When a Si atom (bonded to 4 O at 1.58 to 1.65 Å; 3.1 Å from the defect's centre; 4.7 Å into the amorphous SiO2 from the interface) at interstitial H (charge +1; 5.1 Å into the amorphous SiO2 from the interface) in a stack of SiO2 on Si(111) is calculated with HSE06 ΔSCF (remark: atoms' shifts narrowly missed their lab check; one small model of the interface; the frozen core made Si's shifts 12% too large in test molecules; includes this model's interface dipole), the silicon 2p core-electron binding energy relative to its average inside the Si with the defect absent is 4.58 eV.
We ran PBEsol ΔSCF on HSE06 geometries on a Si atom (bonded to 3 O at 1.66 to 1.76 Å and 2 C at 2.02 to 2.12 Å; bonded to the added C; 1.2 Å into the amorphous SiO2 from the interface at the C face (000-1) of 4H-SiC) at interstitial C (charge 0; 0.4 Å into the amorphous SiO2 from the interface at the C face (000-1) of 4H-SiC) in a stack of SiO2/4H-SiC stack with (0001) and (000-1) interfaces (model 3) (remark: atoms' shifts narrowly missed their lab check; one small model of the interface; a lower structure may be missing; the frozen core made Si's shifts 12% too large in test molecules; not converged with the cell's size) and found that its Si 2p BE shift vs. the same atom without the defect is -0.24 eV and its Si 2p binding-energy shift excluding final-state screening, vs. the same atom with no defect is 0.06 eV.
We ran PBEsol ΔSCF on r2SCAN geometries on a substitutional Al impurity next to interstitial Li in diamond cubic Si (charge 0, atom: Si with 3 Si at 2.34 Å and 1 Al at 2.37 Å, 2.4 Å from the defect) (remark: such values missed their lab check; one k-point can split like atoms by about 0.3 eV; the frozen core may make Si's shifts 10 to 20% too large) and found that its EB(Si 2p) − EB(Si 2p, perfect crystal) is -0.47 eV.